Formula & Case & Functional & Remark & Result \\
\hline
polar orthorhombic (Pca21) Hf0.5Zr0.5O2 with Gd on 6.25% of the cation sites, Sc on 6.25% of the cation sites and compensating vacancies on 3.12% of the O sites & stress-free, one quasi-random Hf14Zr14Gd2Sc2O62 cell, single domain, axis 1 the long one and 3 along the polarization as counted from fluorite & DFT (PBEsol) & not checked against measurements; the polar phase is strongly distorted & piezo coefficient d31 4.9 pm/V; piezo coefficient d32 -2.4 pm/V; piezo coefficient d15 6.9 pm/V; piezo coefficient d24 15.6 pm/V \\
polar orthorhombic (Pca21) Hf0.5Zr0.5O2 with Sc on 12.5% of the cation sites and compensating vacancies on 3.12% of the O sites & stress-free, one quasi-random Hf14Zr14Sc4O62 cell, single domain, axis 1 the long one and 3 along the polarization as counted from fluorite & DFT (LDA) & not checked against measurements; the polar phase is strongly distorted & piezo coefficient d31 4.6 pm/V; piezo coefficient d32 -4.1 pm/V; piezo coefficient d15 6.3 pm/V; piezo coefficient d24 16.0 pm/V \\
polar orthorhombic (Pca21) ZrO2 with Al on 18.8% of the cation sites and compensating vacancies on 4.69% of the O sites & stress-free, one quasi-random Zr26Al6O61 cell, single domain, axis 1 the long one and 3 along the polarization as counted from fluorite & DFT (LDA) & not checked against measurements; the polar phase is strongly distorted & piezo coefficient d31 4.5 pm/V; piezo coefficient d32 -3.0 pm/V; piezo coefficient d15 4.5 pm/V; piezo coefficient d24 25.1 pm/V \\
polar orthorhombic (Pca21) ZrO2 with La on 6.25% of the cation sites, Y on 6.25% of the cation sites and compensating vacancies on 3.12% of the O sites & stress-free, one quasi-random Zr28La2Y2O62 cell, single domain, axis 1 the long one and 3 along the polarization as counted from fluorite & DFT (r2SCAN) & not checked against measurements; the polar phase is strongly distorted & piezo coefficient d31 4.4 pm/V; piezo coefficient d32 -4.4 pm/V; piezo coefficient d15 1.4 pm/V; piezo coefficient d24 18.0 pm/V \\
wurtzite GaN with B on 16.7% of the cation sites & stress-free, one quasi-random Ga40B8N48 cell, single domain & DFT (PBEsol) & the same calculation in r2SCAN+rVV10 missed its lab check & piezo coefficient d31 -0.7 pm/V; piezo coefficient d15 -2.3 pm/V \\
wurtzite Al0.67Sc0.33N with Zn on 8.33% of the cation sites and Hf on 8.33% of the cation sites & stress-free, one quasi-random Al24Sc16Hf4Zn4N48 cell, single domain & DFT (PBEsol) & the same calculation in r2SCAN+rVV10 missed its lab check; uncertain, as one strain is very soft & piezo coefficient d31 -31.6 pm/V; piezo coefficient d15 -2.1 pm/V \\
polar orthorhombic (Pca21) Hf0.5Zr0.5O2 with Sm on 12.5% of the cation sites and compensating vacancies on 3.12% of the O sites & stress-free, one quasi-random Hf14Zr14Sm4O62 cell, single domain, axis 1 the long one and 3 along the polarization as counted from fluorite & hybrid DFT (HSE06) & not checked against measurements; the polar phase is strongly distorted & piezo coefficient d31 -0.2 pm/V; piezo coefficient d32 -1.4 pm/V; piezo coefficient d15 3.6 pm/V; piezo coefficient d24 10.2 pm/V \\
wurtzite ZnS with Ca on 16.7% of the cation sites & stress-free, one quasi-random Zn40Ca8S48 cell, single domain & DFT (PBEsol) & not checked against measurements; uncertain, as one strain is very soft & piezo coefficient d31 -6.8 pm/V; piezo coefficient d15 -7.6 pm/V \\
polar orthorhombic (Pca21) ZrO2 with Lu on 12.5% of the cation sites and compensating vacancies on 3.12% of the O sites & stress-free, one quasi-random Zr28Lu4O62 cell, single domain, axis 1 the long one and 3 along the polarization as counted from fluorite & DFT (r2SCAN) & not checked against measurements; uncertain, as one strain is very soft & piezo coefficient d31 1.0 pm/V; piezo coefficient d32 -3.9 pm/V; piezo coefficient d15 -0.9 pm/V; piezo coefficient d24 18.1 pm/V \\
polar orthorhombic (Pca21) HfO2 with Er on 18.8% of the cation sites and compensating vacancies on 4.69% of the O sites & stress-free, one quasi-random Hf26Er6O61 cell, single domain, axis 1 the long one and 3 along the polarization as counted from fluorite & DFT (PBEsol) & not checked against measurements; the polar phase is strongly distorted & piezo coefficient d31 6.0 pm/V; piezo coefficient d32 -0.1 pm/V; piezo coefficient d15 7.8 pm/V; piezo coefficient d24 11.3 pm/V \\
Ti-substituted Pca2₁ Hf0.5Zr0.5O2, 12.5% of cation sites & stress-free, one quasi-random Hf14Zr14Ti4O64 cell, single domain, axis 1 the long one and 3 along the polarization as counted from fluorite & DFT (r2SCAN) & not checked against measurements; uncertain, as one strain is very soft & piezo coefficient d31 -16.1 pm/V; piezo coefficient d32 -2.8 pm/V; piezo coefficient d15 -9.4 pm/V; piezo coefficient d24 7.3 pm/V \\
polar orthorhombic (Pca21) ZrO2 with Sb on 12.5% of the cation sites and compensating vacancies on 3.12% of the O sites & stress-free, one quasi-random Zr28Sb4O62 cell, single domain, axis 1 the long one and 3 along the polarization as counted from fluorite & r2SCAN+rVV10 & not checked against measurements; uncertain, as one strain is very soft & piezo coefficient d31 -5.7 pm/V; piezo coefficient d32 -3.6 pm/V; piezo coefficient d15 -17.4 pm/V; piezo coefficient d24 11.2 pm/V \\